Calculated properties

ωB97M-V//r²SCAN+rVV10 gives the reaction O-H* + (O)2AlCl* → (O)3Al* + HCl (later ligand exchange; following O-H* + AlCl3 → O-AlCl2* + HCl and then O-H* + O-AlCl2* → (O)2AlCl* + HCl; the grafted Al is bonded to two O and one OH of the surface) on hydroxylated α-Al2O3(0001), with 15.3 bridging OH per nm² (1.37 nm² cell) (remark: r2SCAN+rVV10 missed its lab check on barriers; the products lie above the transition state; the saddle covers only part of the step) an activation barrier of 1.54 eV and an overall barrier (largest rise from any state to a later one, desorption included) of 2.11 eV.
DFT-HSE06 predicts that missing O atom near the interface of amorphous ZrO₂ with amorphous SiO₂ (z = 3.1 Å into a-SiO₂ (z = 0 at interface 1), bonding neighbors: 2 Si) (remark: one site in one model) has a net spin moment (charge state +2) of 0.00 μB and a shortest distance across the vacancy, Si-Si (charge state +2) of 4.22 Å.
ωB97M-V/SMD//B3LYP-D4 predicts that the second intermediate in the aqueous cleavage of the Si-N bond of Si(NH2)3-N(SiH3)2 (a cluster model of silicon nitride) by HF with H3PO4 (3 further explicit waters, etchant at 1 mol/L, its parts already together, associative path; at this point: adduct) has a Si-N Wiberg bond order (bond to the leaving group) of 0.71, an intrinsic atomic orbital charge on the central Si of 1.79 e, an intrinsic atomic orbital charge on the leaving N of -1.34 e and a Si-F Wiberg bond order (new bond) of 0.59.
DFT-r2SCAN predicts that an O atom (bonded to 1 Ga and 2 Zn; 3.46 Å from the defect) at an O vacancy (charge 0; the missing O was bonded to 1 In, 1 Ga and 2 Zn; nearest metals Ga at 1.6 Å, Zn at 1.8 Å, In at 2.2 Å, Zn at 2.6 Å and Ga at 3.5 Å) in reduced-density amorphous InGaZnO₄ (ρ = 5.53 g cm⁻³) (remark: not checked against measurements; a learned potential made the glass; with the core hole its sign may differ) has an initial-state O 1s binding-energy shift (relative to its element's mean in the defect-free film) of -0.26 eV and an initial-state O 1s binding-energy shift (relative to the same atom without the defect) of -0.14 eV.